| Formula | Symmetry | Theory | Plasma frequency [eV] | Rms Fermi velocity [×10⁵ m/s] | Resistivity times mean free path [×10⁻¹⁶ Ω m²] | Lowest plasma frequency [eV] | Highest plasma frequency [eV] | Resistivity times mean free path along best axis [×10⁻¹⁶ Ω m²] |
|---|---|---|---|---|---|---|---|---|
| Fe-Ru-Ga compound FeRu5Ga6 | Immm, No. 71 | r²SCAN | 3.88 | 5.14 | 18.1 | 2.83 | 4.74 | 13.3 |